Calculated properties

Formula; Space group; Case; Functional; Remark; Result
BuNH2 adsorbed on amorphous Si2N2O with 1.7 NH2, 3.4 OH and 3.4 NH per nm²; -; adsorbed without dissociation, 0.85/nm²; r2SCAN+rVV10; "not checked against measurements; one small patch, and a learned potential made the glass; the surface is metastable, as it has a lower form"; adsorption energy E_ads (negative = exothermic) -0.98 eV
the reaction CCC* → C2* + C* on Ru(10-11); -; -; harmonic transition-state theory on r2SCAN+rVV10//rev-vdW-DF2; the same calculation in rev-vdW-DF2 missed its lab check on barriers; "lg(k_fwd/s⁻¹) at 200 °C 4.6; lg(k_fwd/s⁻¹) at 300 °C 6.1; lg(k_fwd/s⁻¹) at 400 °C 7.2; log₁₀(k_−1/s⁻¹), reverse step, per site with θ = 1 for each reacting adsorbate, T = 300 °C -1.5"
2H-AlN; -; yttrium-on-aluminum substitution, neutral charge state, isotropic average; HSE06 (partly with r2SCAN force constants) + T-matrix and Boltzmann transport; the same calculation in r2SCAN missed its lab check; "defect density threshold for 10% suppression of κ_ph at T = 300 K 2.4e+18 per cm³; defect density threshold for 50% suppression of κ_ph at T = 300 K 5.2e+19 per cm³"
Cu interstitial in a-La2O3; -; -1 charge state, Fermi level at the middle of the gap, averaged over supercells using the most stable site in each; DD-PBE0 on r2SCAN geometries; "not checked against measurements; a learned potential made the glass; the glass settled further in some cells"; solution energy relative to an isolated Cu atom -0.83 eV
clean Ir(111) surface; -; "surface Ir atom (bonded to 9 Ir, and to Si of the adsorbate; level with the adsorbate-free surface's top heavy atom) beside intact adsorbed SiCl4, coverage = 0.98/nm2"; RPBE ΔSCF on r2SCAN+rVV10 geometries; "its lab check passed, but had no case like this; at best metastable, as a reacted form is lower"; "E_B(Ir 4f7/2) (E_F = 0, calibrated to one experimental line) 60.52 eV; Ir 4f7/2 relative binding energy (substrate line set to zero) -0.29 eV"
the gas-phase dissociative electron attachment e⁻ + NiCl2(SMe2) → NiCl(SMe2)⁻ + Cl; -; -; r2SCAN-D4//ωB97X-D3(BJ); "not checked against measurements; the double hybrid and the other functionals disagree"; reaction threshold energy from thermochemistry at 0 K 2.31 eV
Pca2_1 Hf0.5Zr0.5O2 (111) slab in vacuum (2 cation layers); -; P along c, Hf and Zr ordered on alternate planes, F⁻ adsorption on the positive side and F-for-O substitution on the negative side, 1 of each per 45 Å²; HSE06 on r2SCAN+rVV10 geometries; "this method missed its lab check; the k-mesh can miss a band edge"; "ionisation potential from the bulk valence band maximum at the positively polarised face 8.57 eV; IP (bulk VBM, P⁻ surface) 7.98 eV"
H loss from CH2C* to give CHC* and H* on the Si-terminated (210) facet of TiSi (axis convention b < c < a); -; -; rev-vdW-DF2; -; "C-H bond length in the transition state (breaking bond) 1.56 Å; imaginary frequency of the transition state (magnitude, rigid slab) 917 cm⁻¹; transition-state net Bader charge of the adsorbate -1.70 e; zero-point energy correction to the forward activation energy -0.15 eV"
Si3N4; P63/m; β-Si3N4-type structure, in shear on (01-10) along [2-1-10], other stresses relaxed; DFT-r2SCAN; -; "normal strain ε_n across the shear plane at γ = 1.4% 0.0 %; normal strain ε_n across the shear plane at γ = 3.5% 0.0 %; normal strain ε_n across the shear plane at γ = 7% 0.0 %; normal strain ε_n across the shear plane at γ = 10.5% 0.1 %; normal strain ε_n across the shear plane at γ = 14% 0.2 %; normal strain ε_n across the shear plane at γ = 17.5% 0.2 %"
bcc Mo(110) / about 10 Å of melt-quenched Ta / bcc Mo(110) junction; -; most stable of 2 small samples, stacking sequence given bottom to top, close-packed rows aligned; DFT-PBEsol; "the same calculation in r2SCAN missed its lab check; a learned potential made the glass; the film has at least partly crystallized"; "rigid W_sep at the weakest rigid cut 5.01 J/m²; relaxed W_sep at the weakest rigid cut 4.70 J/m²; rigid work of separation (between the lower Mo and the Ta) 6.14 J/m²; rigid work of separation (between the Ta and the upper Mo) 6.17 J/m²"
H_ad–Nb_Mo complex, free-standing 2H-phase MoS2 single layer; -; -; DFT-HSE06; "the same atoms are lower as another defect; such sites, shapes and spins missed their lab check"; "total spin magnetization for charge state 0 0.0 μ_B; nearest-neighbour Nb–S distance in charge state 0 2.42 Å; net atomic charge of Nb from Bader analysis, charge state 0 1.68 e; nearest-neighbour H–S distance in charge state 0 1.35 Å; out-of-plane height of H above the monolayer's outer atomic plane in the 0 charge state 1.26 Å; net atomic charge of H from Bader analysis, charge state 0 0.08 e"
amorphous HfO2 with 6.7 OH per nm²; -; "tetrakis(dimethylamido)hafnium adsorbed on a full inhibitor layer of methoxytrimethylsilane (bound by SiMe3(OMe) + H* → SiC3H9* + CH4O; 2.5 per nm²), less one molecule per cell,, 1.19 nm² cell"; transition-state theory on rev-vdW-DF2//r2SCAN+rVV10; "not checked against measurements; one patch of a glass that a learned potential made; with estimated vibrations"; "Arrhenius activation energy for molecular desorption (250 °C) 0.72 eV; base-10 logarithm of the rate constant for desorption of the intact molecule in s⁻¹ at 150 °C 10.6; base-10 logarithm of the rate constant for desorption of the intact molecule in s⁻¹ at 250 °C 12.2"